Computed values

- isolated Be⁰–Mn⁰ atom pair, lowest-lying state found, classical elastic scattering, repulsive part of the interaction, vs. relative kinetic energy: scalar-relativistic PBE0 (remark: not checked against measurements) momentum-transfer cross section (at 100 eV) 1.67 Å², momentum-transfer cross section (at 300 eV) 0.888 Å², momentum-transfer cross section (at 1000 eV) 0.366 Å², momentum-transfer cross section (at 3000 eV) 0.143 Å²
- an isolated pair of neutral Se and Tl atoms, lowest electronic state found, classical scattering by the repulsive part of the potential, by centre-of-mass energy: scalar-relativistic r2SCAN (remark: not checked against measurements) momentum-transfer cross section (at 100 eV) 5.04 Å², momentum-transfer cross section (at 300 eV) 3.29 Å², momentum-transfer cross section (at 1000 eV) 1.89 Å², momentum-transfer cross section (at 3000 eV) 1.04 Å²
- an isolated pair of neutral Cl and W atoms, lowest electronic state found, classical scattering by the repulsive part of the potential, by centre-of-mass energy: scalar-relativistic MP2 (remark: not checked against measurements) momentum-transfer cross section (at 100 eV) 4.09 Å², momentum-transfer cross section (at 300 eV) 2.55 Å², momentum-transfer cross section (at 1000 eV) 1.37 Å², momentum-transfer cross section (at 3000 eV) 0.705 Å²
- isolated Ti⁰–As⁰ atom pair, lowest-lying state found, classical elastic scattering, repulsive part of the interaction, vs. relative kinetic energy: scalar-relativistic MP2 (remark: not checked against measurements; less sure, as one determinant describes the pair poorly) momentum-transfer cross section (at 100 eV) 3.79 Å², momentum-transfer cross section (at 300 eV) 2.30 Å², momentum-transfer cross section (at 1000 eV) 1.15 Å², momentum-transfer cross section (at 3000 eV) 0.577 Å²